Computed values

With CHGNet 0.3.0 (machine-learned potential), we obtain for BaCoZnAl (R3m) a volume of 23.2 Å³ per atom. Calculations on Nb3Pt2 (I4/mmm) with LDA yield a density of states within about 0.2 eV of the Fermi level of 0.805 states/eV per atom. With rev-vdW-DF2, we obtain for ordered NbReS₂.₅Te₁.₅ (P3m1) ((0001) in-plane biaxial strain of +2%, no out-of-plane cell relaxation) a theoretical band gap of 0.00 eV. Calculations on Sc₃Se₂S₂ (C2/m) (under uniaxial strain of +1% in the [010] direction) with PET-OMat-S (machine-learned potential) yield a volume of 22.6 Å³ per atom.